Computed values

Task: estimate the RPA@r2SCAN result for RbScO₂ (space group P4/nmm) (3 GPa).
Answer: enthalpy relative to the P63/mmc structure 106.3 meV/atom